Relaxed structures from a DFT study of Se on P's site at the P core of the 90° Shockley partial in InP (F-43m)

They can include metastable forms and reference structures, such as a clean host or a free molecule. Learned potentials proposed many of the starting structures, and made any amorphous part.

The defect in the dipole's cell (In288P287Se, charge +1), relaxed in r2SCAN:
576
Lattice="20.4103 -20.5032 0.021 22.9027 20.5032 -0.0398 0 0 16.707" pbc="T T T"
P 11.418 -10.665 0.025
P 21.134 -7.261 0.002
P 28.28 -7.281 -0.002
In 30.676 -6.471 0.015
In 8.953 -6.364 0.018
In 23.542 -6.4 -0.001
P 30.715 -3.893 -0.001
P 37.702 -3.935 -0.005
P 8.853 -3.81 0.016
P 23.691 -3.838 -0.006
In 3.968 -2.978 0.008
In 18.927 -2.984 -0.005
In 1.115 0.428 0.005
In 8.185 0.406 0.036
P 22.072 2.99 -0.012
P 36.885 2.955 -0.002
In 17.376 3.901 -0.007
In 24.485 3.868 -0.014
P 17.442 6.445 0.002
P 24.6 6.421 -0.007
P 31.888 6.355 0.04
In 19.832 7.281 -0.006
In 27.018 7.268 0.001
In 34.309 7.259 -0.002
P 12.647 9.79 -0.017
P 19.843 9.833 0.001
P 27.055 9.827 -0.005
In 15.041 10.62 0.028
In 22.239 10.692 -0.01
In 29.473 10.688 0.009
P 29.442 13.248 -0.013
P 22.186 13.25 -0.015
In 17.396 14.014 -0.007
In 24.591 14.105 -0.02
In 19.65 17.494 -0.031
P 3.536 -0.441 0.067
In 31.851 3.78 0.123
P 15.005 13.176 0.082
In 14.544 0.595 0.194
In 33.136 -3.297 0.254
Se 33.94 -0.592 0.916
In 12.055 0.596 1.463
P 36.118 -0.618 1.803
P 12.754 -3.716 1.928
In 12.673 -6.293 2.031
P 30.062 -0.508 2.003
In 25.38 0.448 1.987
In 40.862 0.457 2.042
P 11.425 3.04 2.012
In 6.756 3.895 2.032
In 13.787 3.941 2.045
In 9.065 7.277 2.028
P 22.847 20.057 2.049
P 17.627 -17.502 2.095
In 20.043 -16.644 2.098
P 19.914 -14.092 2.095
P 27.082 -14.061 2.066
In 15.038 -13.257 2.102
In 22.322 -13.24 2.092
P 15.037 -10.681 2.096
P 22.283 -10.684 2.088
P 29.447 -10.681 2.075
In 31.858 -9.905 2.085
In 10.216 -9.757 2.118
In 17.466 -9.819 2.096
In 24.682 -9.825 2.088
P 31.844 -7.359 2.088
P 17.516 -7.254 2.099
P 24.714 -7.268 2.085
P 10.232 -7.174 2.104
In 19.942 -6.403 2.092
In 27.112 -6.428 2.086
P 27.217 -3.866 2.075
P 5.224 -3.816 2.108
P 20.096 -3.842 2.095
In 36.542 -3.158 2.104
In 29.61 -3.052 2.111
In 22.518 -2.967 2.077
In 7.648 -2.913 2.142
In 15.279 -2.925 2.058
P 15.905 -0.439 2.115
P 22.945 -0.427 2.055
In 4.786 0.431 2.133
In 18.277 0.427 2.105
P 4.392 2.976 2.072
P 18.507 2.984 2.08
P 25.709 2.993 2.061
In 35.574 3.737 2.095
In 28.158 3.827 2.076
In 20.897 3.855 2.081
P 35.511 6.326 2.075
P 21.006 6.412 2.084
P 28.244 6.391 2.082
P 13.84 6.476 2.079
In 30.674 7.245 2.13
In 16.245 7.261 2.09
In 23.404 7.281 2.083
P 16.246 9.81 2.111
P 23.438 9.84 2.082
P 30.708 9.823 2.096
In 18.638 10.658 2.091
In 25.848 10.699 2.082
P 18.588 13.213 2.093
P 25.814 13.26 2.073
In 20.976 14.083 2.076
In 28.23 14.129 2.078
P 20.841 16.641 2.059
In 23.231 17.51 2.051
In 34.228 -6.55 2.222
P 7.238 -0.376 2.254
P 33.044 2.9 2.263
P 34.178 -3.986 2.407
In 32.257 0.517 2.791
P 12.32 -0.417 3.854
In 28.814 0.421 4.04
In 11.645 -2.882 4.088
P 26.437 -0.443 4.126
P 39.586 -0.44 4.062
In 37.136 0.46 4.065
P 14.923 2.974 4.118
P 7.875 3.105 4.142
In 10.266 3.938 4.111
In 39.308 3.855 4.14
P 10.256 6.481 4.118
P 24.44 16.648 4.144
In 19.648 17.519 4.139
P 21.229 -17.519 4.184
In 23.632 -16.66 4.185
P 16.281 -14.094 4.185
P 23.506 -14.107 4.18
In 25.902 -13.254 4.172
In 18.705 -13.24 4.182
P 11.422 -10.673 4.198
P 18.677 -10.682 4.179
P 25.851 -10.701 4.173
In 28.248 -9.879 4.168
In 13.837 -9.76 4.175
In 21.091 -9.83 4.177
P 21.136 -7.271 4.174
P 28.245 -7.334 4.173
P 13.861 -7.178 4.152
In 30.656 -6.607 4.187
In 16.311 -6.361 4.183
In 23.539 -6.405 4.171
In 9.032 -6.233 4.195
P 30.639 -4.077 4.172
P 37.711 -3.91 4.212
P 16.43 -3.799 4.189
P 23.679 -3.848 4.165
P 9.067 -3.629 4.2
In 3.942 -2.99 4.186
In 18.896 -2.963 4.176
In 26.079 -2.991 4.162
P 3.541 -0.448 4.176
P 19.361 -0.432 4.232
In 1.14 0.435 4.154
In 14.716 0.402 4.192
In 21.788 0.439 4.174
P 29.364 2.94 4.182
P 22.087 2.989 4.163
P 36.863 2.99 4.171
In 17.311 3.831 4.16
In 24.501 3.86 4.153
P 17.409 6.391 4.177
P 24.617 6.421 4.163
P 31.881 6.368 4.246
In 19.803 7.248 4.171
In 34.315 7.249 4.172
In 12.653 7.285 4.166
In 27.033 7.284 4.166
P 12.64 9.828 4.171
P 19.83 9.805 4.175
P 27.082 9.851 4.165
In 15.049 10.609 4.207
In 22.224 10.676 4.17
In 29.502 10.736 4.176
P 22.177 13.234 4.164
P 29.511 13.315 4.16
In 17.401 14.034 4.19
In 24.58 14.093 4.158
In 31.847 3.802 4.35
P 15.029 13.155 4.262
In 8.361 0.587 4.381
In 32.916 -3.126 4.492
P 32.242 -0.64 5.18
In 10.847 0.588 5.653
P 30.154 -0.637 5.962
In 29.57 -3.135 6.244
P 36.12 -0.5 6.158
In 40.834 0.436 6.16
In 25.35 0.463 6.244
P 11.431 3.038 6.175
In 20.888 3.841 6.247
In 13.821 3.856 6.221
In 28.126 3.857 6.244
P 13.835 6.414 6.236
In 9.065 7.272 6.22
P 25.805 13.242 6.244
In 20.977 14.09 6.25
In 28.219 14.106 6.241
P 20.838 16.651 6.231
In 23.229 17.521 6.23
P 22.857 20.071 6.198
P 17.606 -17.516 6.27
In 20.027 -16.659 6.272
P 19.903 -14.103 6.273
P 27.081 -14.067 6.274
In 22.313 -13.251 6.27
In 15.078 -13.212 6.274
P 22.275 -10.693 6.268
P 29.448 -10.683 6.259
P 15.054 -10.649 6.259
In 31.852 -9.886 6.287
In 10.218 -9.759 6.285
In 17.481 -9.809 6.266
In 24.674 -9.833 6.259
P 17.528 -7.252 6.257
P 24.702 -7.278 6.262
P 31.844 -7.342 6.297
P 10.232 -7.176 6.28
In 27.102 -6.457 6.264
In 19.951 -6.402 6.261
In 12.672 -6.295 6.265
P 27.181 -3.901 6.26
P 5.204 -3.845 6.264
P 20.101 -3.847 6.254
P 12.742 -3.713 6.27
In 22.52 -2.976 6.256
In 36.513 -3.049 6.281
In 7.616 -2.92 6.265
In 15.247 -2.909 6.3
P 6.994 -0.433 6.316
P 22.95 -0.438 6.259
In 4.627 0.425 6.298
In 18.119 0.433 6.306
P 4.382 2.982 6.259
P 18.484 2.978 6.253
P 25.69 3.005 6.251
In 6.757 3.885 6.258
In 35.643 3.863 6.295
P 21.001 6.401 6.256
P 28.234 6.415 6.261
P 35.56 6.417 6.262
In 16.229 7.242 6.267
In 23.402 7.268 6.25
In 30.66 7.277 6.312
P 16.242 9.794 6.292
P 23.435 9.827 6.255
P 30.702 9.846 6.272
In 18.636 10.642 6.265
In 25.846 10.683 6.253
P 18.598 13.196 6.268
In 34.234 -6.536 6.364
P 15.659 -0.374 6.415
P 33.223 2.954 6.439
P 34.195 -3.986 6.474
In 33.851 0.487 6.848
P 10.575 -0.435 8.029
In 29.102 0.442 8.192
In 37.365 0.406 8.189
In 25.894 -13.205 8.347
P 25.87 -10.655 8.349
In 28.274 -9.827 8.344
P 13.894 -7.226 8.329
P 16.483 -3.839 8.345
P 23.686 -3.839 8.347
In 18.925 -2.984 8.349
In 26.089 -2.963 8.34
In 11.272 -2.902 8.261
P 19.363 -0.45 8.343
P 39.747 -0.454 8.286
P 26.629 -0.434 8.258
In 21.763 0.443 8.327
P 7.932 2.981 8.323
P 22.072 2.99 8.34
P 29.388 2.979 8.312
P 15.002 3.107 8.333
In 10.293 3.891 8.275
In 17.376 3.9 8.346
In 24.486 3.867 8.338
In 39.297 3.858 8.331
P 10.253 6.439 8.3
P 24.6 6.421 8.346
In 12.655 7.242 8.323
In 19.833 7.28 8.347
P 12.648 9.786 8.336
P 27.055 9.828 8.348
In 22.239 10.692 8.344
P 22.187 13.25 8.339
P 29.442 13.25 8.34
In 17.394 14.02 8.349
In 24.592 14.104 8.334
P 24.458 16.66 8.318
In 19.644 17.493 8.325
P 21.22 -17.522 8.361
In 23.619 -16.659 8.364
P 16.282 -14.089 8.365
P 23.51 -14.1 8.358
In 18.704 -13.235 8.363
P 11.417 -10.661 8.379
P 18.674 -10.675 8.359
In 13.844 -9.793 8.355
In 21.089 -9.823 8.356
P 21.133 -7.263 8.355
P 28.299 -7.27 8.352
In 8.952 -6.363 8.371
In 16.334 -6.392 8.35
In 23.541 -6.401 8.352
In 30.697 -6.442 8.373
P 30.781 -3.872 8.358
P 37.697 -3.932 8.354
P 8.853 -3.809 8.369
In 3.969 -2.979 8.361
P 3.536 -0.442 8.421
In 1.115 0.428 8.361
In 8.186 0.406 8.389
P 36.88 2.938 8.356
P 17.442 6.444 8.354
P 31.883 6.368 8.395
In 27.018 7.268 8.352
In 34.306 7.264 8.352
P 19.844 9.832 8.356
In 15.041 10.618 8.38
In 29.472 10.69 8.363
P 15.008 13.17 8.433
In 14.545 0.594 8.547
In 31.859 3.793 8.469
In 33.181 -3.092 8.629
P 33.934 -0.623 9.258
In 12.055 0.596 9.816
P 36.002 -0.63 10.11
P 12.754 -3.716 10.282
In 25.377 0.448 10.343
P 17.626 -17.506 10.447
P 19.913 -14.094 10.448
P 27.081 -14.063 10.419
In 22.321 -13.242 10.445
P 15.036 -10.683 10.448
P 22.283 -10.685 10.441
P 29.445 -10.685 10.428
In 31.856 -9.912 10.437
In 17.464 -9.821 10.449
In 24.682 -9.825 10.44
P 31.842 -7.37 10.441
P 24.715 -7.269 10.437
In 19.94 -6.404 10.445
In 27.112 -6.428 10.434
In 12.674 -6.292 10.384
P 27.217 -3.868 10.424
P 20.093 -3.843 10.448
In 22.514 -2.967 10.43
In 29.609 -3.045 10.434
In 15.279 -2.925 10.411
P 30.031 -0.501 10.351
P 22.942 -0.427 10.409
In 40.856 0.451 10.395
P 4.392 2.975 10.426
P 11.425 3.039 10.366
P 18.507 2.984 10.434
P 25.706 2.993 10.414
In 35.547 3.73 10.437
In 28.155 3.831 10.423
In 6.756 3.893 10.385
In 13.787 3.94 10.399
In 20.898 3.854 10.435
P 35.508 6.323 10.425
P 21.006 6.411 10.438
P 28.243 6.396 10.435
P 13.841 6.475 10.432
In 9.063 7.275 10.381
In 16.246 7.258 10.443
In 23.405 7.28 10.437
P 23.439 9.839 10.436
In 18.637 10.658 10.445
In 25.849 10.698 10.436
P 18.588 13.213 10.446
P 25.814 13.259 10.426
In 20.975 14.083 10.43
In 28.231 14.129 10.432
P 20.841 16.64 10.412
In 23.23 17.51 10.405
P 22.844 20.056 10.403
In 20.04 -16.646 10.451
In 15.033 -13.26 10.454
In 10.216 -9.754 10.472
P 17.515 -7.256 10.453
P 10.232 -7.171 10.458
P 5.224 -3.816 10.462
In 36.519 -3.143 10.454
In 7.649 -2.914 10.496
P 15.906 -0.439 10.469
In 4.786 0.43 10.486
In 18.278 0.427 10.459
In 30.672 7.251 10.485
P 16.247 9.805 10.463
P 30.707 9.828 10.451
In 34.223 -6.557 10.565
P 7.238 -0.377 10.607
P 33.031 2.888 10.603
P 34.172 -4.015 10.742
In 32.329 0.426 10.964
P 12.32 -0.417 12.208
In 37.107 0.434 12.341
In 11.645 -2.882 12.442
P 39.573 -0.439 12.414
In 28.817 0.433 12.384
P 21.228 -17.52 12.537
In 23.631 -16.662 12.538
P 16.278 -14.101 12.535
P 23.505 -14.108 12.533
In 25.9 -13.256 12.525
In 18.701 -13.244 12.534
P 18.675 -10.686 12.532
P 25.848 -10.704 12.526
In 28.245 -9.883 12.52
In 13.836 -9.76 12.527
In 21.089 -9.831 12.529
P 21.135 -7.273 12.527
P 28.239 -7.339 12.523
P 13.861 -7.179 12.506
In 30.65 -6.613 12.532
In 16.311 -6.361 12.536
In 23.538 -6.405 12.522
In 9.032 -6.233 12.55
P 30.625 -4.086 12.504
P 16.43 -3.799 12.543
P 23.677 -3.848 12.516
In 3.942 -2.99 12.54
In 18.896 -2.963 12.531
In 26.077 -2.988 12.507
P 3.54 -0.448 12.53
P 26.439 -0.441 12.48
In 1.14 0.434 12.506
In 14.716 0.402 12.546
In 21.79 0.438 12.53
P 29.352 2.949 12.535
P 14.923 2.974 12.472
P 22.087 2.988 12.518
P 36.853 2.973 12.506
P 7.875 3.104 12.495
In 17.311 3.83 12.514
In 39.297 3.846 12.487
In 10.266 3.936 12.464
In 24.501 3.859 12.507
P 17.409 6.39 12.531
P 24.617 6.42 12.518
P 10.255 6.479 12.471
In 19.803 7.248 12.524
In 34.311 7.248 12.517
In 12.652 7.282 12.52
In 27.033 7.284 12.52
P 12.64 9.824 12.524
P 19.83 9.805 12.528
P 27.082 9.851 12.52
In 22.224 10.675 12.524
In 29.503 10.736 12.531
P 22.177 13.234 12.517
P 29.511 13.316 12.515
In 17.398 14.037 12.54
In 24.58 14.092 12.512
P 24.44 16.647 12.497
In 19.645 17.522 12.488
P 11.422 -10.673 12.55
P 37.706 -3.906 12.556
P 9.067 -3.629 12.554
P 19.362 -0.432 12.587
P 31.88 6.363 12.597
In 15.051 10.601 12.559
P 15.031 13.145 12.605
In 8.361 0.586 12.735
In 31.834 3.791 12.669
In 32.912 -3.155 12.8
P 32.22 -0.668 13.427
In 10.848 0.588 14.007
P 30.165 -0.633 14.295
P 36.155 -0.499 14.507
In 40.832 0.438 14.502
P 11.431 3.038 14.529
P 22.855 20.072 14.55
P 17.603 -17.515 14.619
In 20.025 -16.658 14.623
P 19.902 -14.103 14.625
P 27.08 -14.069 14.627
In 22.312 -13.252 14.622
In 15.081 -13.21 14.623
P 22.273 -10.693 14.621
P 29.446 -10.685 14.611
P 15.054 -10.648 14.611
In 31.85 -9.889 14.638
In 10.218 -9.762 14.638
In 17.482 -9.809 14.618
In 24.671 -9.834 14.611
P 17.529 -7.251 14.61
P 24.698 -7.279 14.614
P 31.84 -7.343 14.646
P 10.232 -7.178 14.634
In 27.097 -6.458 14.611
In 19.952 -6.402 14.614
In 12.672 -6.296 14.618
P 27.175 -3.901 14.608
P 5.204 -3.845 14.618
P 20.103 -3.847 14.608
P 12.742 -3.713 14.623
In 29.559 -3.127 14.562
In 36.519 -3.06 14.63
In 22.524 -2.976 14.609
In 7.616 -2.921 14.619
P 22.954 -0.438 14.615
In 25.356 0.461 14.598
P 4.382 2.981 14.613
P 18.484 2.978 14.607
P 25.689 3.004 14.607
In 20.888 3.841 14.601
In 6.757 3.884 14.611
In 13.821 3.856 14.575
In 28.122 3.86 14.595
In 35.658 3.87 14.632
P 13.835 6.414 14.591
P 21.001 6.401 14.61
P 28.234 6.416 14.617
P 35.562 6.421 14.61
In 16.229 7.242 14.622
In 9.065 7.269 14.573
In 23.402 7.267 14.604
P 16.242 9.794 14.648
P 23.435 9.827 14.609
P 30.703 9.841 14.627
In 18.636 10.643 14.617
In 25.846 10.683 14.607
P 18.597 13.197 14.617
P 25.805 13.242 14.598
In 20.977 14.091 14.602
In 28.219 14.106 14.596
P 20.838 16.652 14.58
In 23.229 17.522 14.582
In 34.237 -6.559 14.706
In 15.248 -2.91 14.654
P 6.994 -0.434 14.669
In 4.627 0.424 14.652
In 18.119 0.433 14.66
In 30.662 7.27 14.663
P 34.198 -3.998 14.794
P 15.659 -0.374 14.77
P 33.224 2.978 14.778
In 33.872 0.519 14.939
P 10.574 -0.435 16.383
In 29.121 0.438 16.547
In 37.389 0.44 16.531
In 11.271 -2.902 16.614
P 39.757 -0.451 16.637
P 26.644 -0.435 16.613
In 10.293 3.892 16.629
P 21.218 -17.522 16.714
In 23.617 -16.66 16.717
P 16.284 -14.082 16.718
P 23.508 -14.101 16.711
In 18.707 -13.231 16.716
In 25.892 -13.209 16.7
P 18.675 -10.672 16.712
P 25.864 -10.659 16.702
In 13.845 -9.794 16.708
In 21.09 -9.821 16.709
In 28.268 -9.837 16.697
P 13.894 -7.227 16.683
In 16.334 -6.392 16.704
P 16.483 -3.84 16.698
In 26.094 -2.962 16.693
P 19.363 -0.45 16.697
In 21.764 0.443 16.68
P 7.932 2.981 16.677
P 29.387 2.975 16.665
P 15.001 3.108 16.687
In 39.309 3.867 16.682
P 10.254 6.44 16.654
In 12.655 7.245 16.678
P 24.457 16.661 16.67
